{"compound": "Sc4Os7Ge6", "space_group": "Im-3m", "method": "DFT-r2SCAN", "interband contribution to ε_2 at 3 eV": 17, "interband contribution to ε_2 at 5 eV": 9.7}